DFT results

With PBEsol, we obtain for a Ge dopant on a Bi site (GeBi) (site 2 of 2) in SrBi2ZrO6 (space group No. 146) (1 in 8) a total magnetization of the cell of 1 μ_B and a largest on-site spin moment of 0.155 μ_B.
With r2SCAN, we obtain for Sc substituting for Ti in TiCoPtAl (space group R3m) (1 in 8) (remark: doubtful) a total magnetization of the cell of 0.127 μ_B and a largest on-site spin moment of 1.667 μ_B.
Calculations on a Nb dopant on a Mg site (NbMg) (4-fold site) in Mg2SiO4 (dimagnesium silicate) (space group No. 36) (1 in 12) with PBEsol yield a total magnetization of the cell of 1.062 μ_B and a largest on-site spin moment of 0.602 μ_B.
With r2SCAN, we obtain for a Ge dopant on an O site (GeO) in rock-salt barium monoxide (space group No. 225) (1 in 27) a total magnetization of the cell of 2 μ_B.
With r²SCAN+rVV10, we obtain for a Ge dopant on an Al site (GeAl) in langasite-type Ca3Al3Si2NbO14 (1 in 6) a total magnetization of the cell of 1 μ_B and a largest on-site spin moment of 0.238 μ_B.
With r2SCAN, we obtain for Te substituting for I in Rb2N3I (space group P4/mbm) (1 in 8) a total magnetization of the cell of 1 μ_B and a largest on-site spin moment of 0.769 μ_B.
With r2SCAN, we obtain for a Bi dopant on a Pd site (BiPd) in PdSiS3 (space group No. 12) (1 in 6) (remark: doubtful) a total magnetization of the cell of 0.000 μ_B and a largest on-site spin moment of 0.000 μ_B.
Calculations on an O dopant on a F site (OF) (site 3 of 3) in BaSn2F5I (space group No. 51) (1 in 20) with GAM (remark: doubtful: the moment doesn't fit the electron count, so bands are partly filled on this k-mesh) yield a total magnetization of the cell of 0.666 μ_B and a largest on-site spin moment of 0.196 μ_B.
With r²SCAN+rVV10, we obtain for a neutral vacancy on the Ca sublattice (VCa) (site 1 of 3) in Ca5CoO6 (space group No. 12) (36-atom cell) a total magnetization of the cell of 11 μ_B and a largest on-site spin moment of 2.927 μ_B.
With HSE12, we obtain for a neutral H interstitial in Ba2ScTiO6 (space group Fm-3m) (30-atom cell) a total magnetization of the cell of 2 μ_B and a largest on-site spin moment of 0.470 μ_B.
Calculations on a neutral vacancy on the Se sublattice (VSe) in CaLaAsSe (space group No. 160) (28-atom cell) with PBEsol (remark: doubtful: the moment doesn't fit the electron count, so bands are partly filled on this k-mesh) yield a total magnetization of the cell of 1.327 μ_B and a largest on-site spin moment of 0.045 μ_B.
Calculations on a Te dopant on a Br site (TeBr) (site 2 of 2) in K2SrSnBr6 (space group No. 146) (8.33% Te) with mBEEF yield a total magnetization of the cell of 1.001 μ_B and a largest on-site spin moment of 0.253 μ_B.
Calculations on Ge substituting for P in Cd2Si2PAs3 (space group C2) (1 in 4) with LDA (remark: doubtful: the moment doesn't fit the electron count, so bands are partly filled on this k-mesh) yield a total magnetization of the cell of 0.575 μ_B and a largest on-site spin moment of 0.063 μ_B.
With PBEsol+SOC, we obtain for a neutral Ba self-interstitial (Ba_i) in BaMnWO6 (space group No. 149) (27-atom cell) a total magnetization of the cell of 10.99 μ_B, a largest on-site spin moment of 4.319 μ_B and a largest absolute orbital contribution to an atom's magnetic moment of 0.024 μ_B.
Calculations on a Bi dopant on a Ti site (BiTi) in Sc2MnTiO6 (space group No. 146) (1 in 4) with PBEsol yield a total magnetization of the cell of 19 μ_B and a largest on-site spin moment of 4.008 μ_B.
Calculations on a Se dopant on a Ge site (SeGe) in Ni2GeO4 (nickel orthogermanate) (space group No. 227) (1 in 8) with PBEsol yield a total magnetization of the cell of 32 μ_B and a largest on-site spin moment of 1.562 μ_B.
Calculations on a Pd dopant on a Zn site (PdZn) in ZnO (zinc(II) oxide) (1 in 18) with PBEsol yield a total magnetization of the cell of 2.074 μ_B and a largest on-site spin moment of 1.085 μ_B.
With AM05, we obtain for a Ge dopant on a Bi site (GeBi) (site 1 of 2) in Sr2Bi2O5 (space group No. 62) (1 in 8) a total magnetization of the cell of 1 μ_B and a largest on-site spin moment of 0.250 μ_B.
With TASK, we obtain for a neutral Ca interstitial in CaPdO3 (space group P6322) (30-atom cell) a total magnetization of the cell of 2 μ_B and a largest on-site spin moment of 0.380 μ_B.
With TASK, we obtain for a neutral vacancy on the Th sublattice (VTh) in ThNAt (space group No. 129) (24-atom cell) a total magnetization of the cell of 3.993 μ_B and a largest on-site spin moment of 0.450 μ_B.
Calculations on Cr substituting for Al in AlN (space group F-43m) (1 in 27) with r²SCAN+rVV10 yield a total magnetization of the cell of 3 μ_B and a largest on-site spin moment of 2.393 μ_B.
Calculations on an Ir dopant on a Nb site (IrNb) (6-fold site) in Dion–Jacobson layered perovskite CsSr2Nb3O10 (1 in 6) with PBEsol+SOC (remark: doubtful: the moment doesn't fit the electron count, so bands are partly filled on this k-mesh) yield a total magnetization of the cell of 1.746 μ_B, a largest on-site spin moment of 0.848 μ_B and a largest absolute orbital contribution to an atom's magnetic moment of 0.083 μ_B.
Calculations on a neutral Rh interstitial in Cs3RhF6 (space group R-3) (30-atom cell) with rMGGAC yield a total magnetization of the cell of 1 μ_B and a largest on-site spin moment of 0.984 μ_B.
Calculations on Ir substituting for Pb in α-PbO (space group P4/nmm) (1 in 16) with r²SCAN+rVV10 yield a total magnetization of the cell of 1 μ_B.